Nb<sub>6</sub>TiPt (space group Pm-3) by r2SCAN meta-GGA => D<sub>calc</sub> 9.429 g/cm^3, mean nearest-neighbor separation 2.669 Å, unit-cell parameter a 5.204 Å, average Ti-site bond length (12 nearest neighbors) 2.912 Å
RaPdF<sub>6</sub> (space group R-3m) by r2SCAN meta-GGA => D<sub>calc</sub> 6.062 g/cm^3, mean nearest-neighbor separation 2.035 Å, unit-cell parameter a 7.599 Å, unit cell dimension c 7.336 Å, average distance from the F site to the atoms in its nearest-neighbour shell 1.916 Å
Mg<sub>2</sub>SnGeN<sub>4</sub> (space group I-4) by r2SCAN meta-GGA => D<sub>calc</sub> 4.795 g/cm^3, mean nearest-neighbor separation 1.953 Å, unit-cell parameter a 4.750 Å, unit cell dimension c 9.086 Å, average Mg-site bond length (4 nearest neighbors) 2.091 Å
CsK<sub>5</sub>Bi<sub>2</sub> (space group P3m1) by r2SCAN meta-GGA => D<sub>calc</sub> 3.260 g/cm^3, mean nearest-neighbor separation 3.651 Å, unit-cell parameter a 6.231 Å, unit cell dimension c 11.31 Å, average distance from the K site to the atoms in its nearest-neighbour shell 3.937 Å
Au<sub>4</sub>In<sub>7</sub>Cu (space group P-43m) by r2SCAN meta-GGA => D<sub>calc</sub> 10.11 g/cm^3, mean nearest-neighbor separation 2.782 Å, unit-cell parameter a 6.477 Å, average Cu-site bond length (4 nearest neighbors) 2.737 Å
ZrPtGa (space group P63/mmc) by r2SCAN meta-GGA => D<sub>calc</sub> 11.52 g/cm^3, mean nearest-neighbor separation 2.709 Å, unit-cell parameter a 4.468 Å, unit cell dimension c 5.938 Å, average Zr-site bond length (14 nearest neighbors) 2.975 Å
Zr<sub>3</sub>RhAl<sub>3</sub>Ge<sub>2</sub> (space group P-62m) by GGA-PBEsol => D<sub>calc</sub> 6.553 g/cm^3, mean nearest-neighbor separation 2.639 Å, unit-cell parameter a 6.670 Å, unit cell dimension c 3.964 Å, average Rh-site bond length (9 nearest neighbors) 2.625 Å
YRu2Sb2 (space group I4/mmm) by r2SCAN meta-GGA => D<sub>calc</sub> 8.467 g/cm^3, mean nearest-neighbor separation 2.726 Å, unit-cell parameter a 4.388 Å, unit cell dimension c 10.89 Å, average Y-site bond length (16 nearest neighbors) 3.453 Å